Calculated properties

* amorphous indium-gallium oxide (1:1 In:Ga), O atom (neighbours Ga at 1.92 Å (which has 5 O), Ga at 2.05 Å (4 O), In at 2.19 Å (6 O), In at 2.21 Å (4 O); 2.43 Å from the defect) at an O vacancy holding one H (charge +1; as H on metal; the missing O was bonded to 1 In and 2 Ga; nearest metals Ga at 1.6 Å, In at 2.1 Å, Ga at 2.1 Å, In at 3.5 Å and Ga at 3.7 Å): HSE06 ΔSCF on r²SCAN geometries (remark: not checked against measurements; a learned potential made the glass; without the cell's charged background, about 0.2 eV higher per unit of positive charge) O 1s binding energy relative to the average for oxygen in the defect-free film 0.41 eV
* hydroxylated monoclinic HfO<sub>2</sub> (-111) facet with 2.3 terminal OH and 2.3 μ-OH groups per nm², O atom (bonded to C; O-C 1.15 Å) of intact adsorbed Cr(CO)6, surface coverage 0.76 nm⁻²: PBEsol ΔSCF on r²SCAN+rVV10 geometries (remark: not checked against measurements; a bond of the surface opens) ΔBE(O 1s) vs. O bonded to C in Cr(CO)<sub>6</sub>(g) -1.91 eV
* monoclinic HfO<sub>2</sub>(001) sandwiched between Ti<sub>3</sub>AlC(001) electrodes, O atom (bonded to 1 Si at 1.63 Å, 1 Hf at 2.04 Å and 1 Ti at 2.07 Å; bonded to the added Si; 2.0 Å into the monoclinic HfO2(001) from the electrode's outer plane) at Si on Hf's site (2.9 Å into the monoclinic HfO2(001) from the electrode's outer plane) in a stack: LAK ΔSCF on r²SCAN geometries (remark: atoms' shifts narrowly missed their lab check; one small model of the interface; the stack's own moments are left out; the shift's zero is unsure by a few tenths of an eV) O 1s core-level binding-energy shift ΔE<sub>B</sub> from the mean peak position 3 to 5.5 Å from the metal in monoclinic HfO<sub>2</sub>(001) with the defect absent 0.27 eV
* amorphous gallium-zinc oxide (5:1 Ga:Zn), O atom (neighbours Ga at 1.86 Å (which has 5 O), Ga at 1.87 Å (5 O), Ga at 2.06 Å (5 O), Zn at 2.43 Å (5 O)), undefected host, quenched structure no. 5: HSE06 ΔSCF on r²SCAN geometries (remark: not checked against measurements; a learned potential made the glass) O 1s binding energy relative to the average for oxygen in the defect-free film -0.25 eV
* amorphous HfO<sub>2</sub> film on amorphous In<sub>2</sub>O<sub>3</sub>, O atom (bonded to 1 Al at 1.82 Å and 2 In at 2.09 to 2.28 Å; bonded to the added Al; 3.2 Å into the amorphous In2O3 from the interface) at Al on In's site with added H (charge +3; 4.1 Å into the amorphous In2O3 from the interface) in a stack: PBEsol ΔSCF on HSE06 geometries (remark: atoms' shifts narrowly missed their lab check; one small model of the interface; includes a wider rearrangement of the stack) O 1s core-level shift relative to the same atom in the defect-free structure 0.91 eV, O 1s binding-energy shift excluding final-state screening, vs. the same atom with no defect 0.59 eV, contribution of final-state screening to the oxygen 1s XPS shift compared with the same atom without the defect 0.32 eV
* amorphous indium-zinc oxide (5:1 In:Zn), O atom (neighbours In at 2.09 Å (which has 5 O), In at 2.21 Å (5 O), In at 2.25 Å (5 O), In at 2.29 Å (6 O); 2.47 Å from the defect) at an O vacancy with one H 3.4 Å away (charge -1; as H on metal; the missing O was bonded to 3 In and 1 Zn; the metals nearest to the vacant site are In at 1.7 Å, In at 2.0 Å, In at 2.4 Å, In at 2.5 Å and Zn at 3.7 Å): HSE06 ΔSCF on r²SCAN geometries (remark: not checked against measurements; a learned potential made the glass; the structure isn't a minimum in HSE06; it may ionize in a larger cell; metals trap two of the electrons, and in HSE06 such forms are almost never as stable as charge +1; without the cell's charged background, about 0.2 eV higher per unit of positive charge) O 1s binding energy relative to the average for oxygen in the defect-free film 0.12 eV
* gaseous nitric acid (HNO3), O atom (bonded to H and N), in the isolated-molecule limit: CCSD(T) with a fixed core hole on r²SCAN+rVV10 geometries XPS chemical shift of O 1s vs. O bonded to 2 H in H<sub>2</sub>O(g) 1.42 eV
* amorphous In-Zn oxide (In:Zn = 1:1), O atom (of a hydroxyl; neighbours Zn at 2.01 Å (which has 3 O), In at 2.17 Å (5 O); H at 1.001 Å; 1.0 Å from the defect) at an O vacancy holding two H (charge +2; as one H on metal and a hydroxyl; the missing O was bonded to 3 In and 1 Zn; nearest metals Zn at 1.8 Å, In at 2.2 Å, In at 2.3 Å, In at 2.8 Å and In at 3.0 Å): r²SCAN ΔSCF (remark: a learned potential made the glass; without the cell's charged background, about 0.2 eV higher per unit of positive charge) O 1s binding energy relative to the average for oxygen in the defect-free film 1.39 eV
* SiO<sub>2</sub>/Si(001) interface, O atom (bonded to 2 Si at 1.60 to 1.63 Å with an angle of 158°; 3.5 Å from the defect's centre; 1.0 Å into the Si from the interface) at a Si dangling bond (backed by three Si, a model of the Pb1 centre) with added O (charge 0; spin moment 1 μB; 0.6 Å into the Si from the interface) in a stack: HSE06 ΔSCF (remark: atoms' shifts narrowly missed their lab check; one small model of the interface; the mean of any spin-split line; the defect has rebonded away from its first site) O 1s core-level shift relative to the same atom in the defect-free structure -0.03 eV
* Si(100)-(2×1), with one H on each dimer atom, O atom (in C5HCuF6O2; bonded to C and Cu; one of 2 alike) of the adsorbed product of the step Si-H* + Cu(hfac)2 → Si-Cu(hfac)* + Hhfac, coverage 0.85 per nm²: HSE06 ΔSCF on r²SCAN+rVV10 geometries (remark: not checked against measurements; the product may have lower forms; less sure, as electrons probably drifted into a level that the hole pulls down) XPS chemical shift of O 1s vs. O bonded to 2 H in H<sub>2</sub>O(g) -3.73 eV
* amorphous Ga-Zn oxide (Ga:Zn = 1:5), O atom (neighbours Zn at 1.91 Å (which has 4 O), Zn at 1.95 Å (4 O), Zn at 1.99 Å (4 O), Zn at 2.05 Å (4 O)), defect-free, quenched sample 7: LAK ΔSCF on r²SCAN geometries (remark: not checked against measurements; a learned potential made the glass) O 1s binding energy relative to the average for oxygen in the defect-free film 0.03 eV
* ordered Hf<sub>0.5</sub>Zr<sub>0.5</sub>O<sub>2</sub> in Pc, monoclinic, (La<sub>Hf</sub>–Ta<sub>Hf</sub>) defect complex, polar orthorhombic phase, Hf and Zr in alternate (001) planes, charge 0, atom: O with 1 Zr at 2.02 Å, 1 Hf at 2.05 Å and 1 La at 2.22 Å, 2.2 Å from the defect: HSE06 ΔSCF on r²SCAN geometries (remark: such values missed their lab check) O 1s BE shift referenced to the same crystallographic site in the pristine host -0.28 eV, O 1s core-level binding energy shift relative to the average over O sites in the perfect crystal -0.52 eV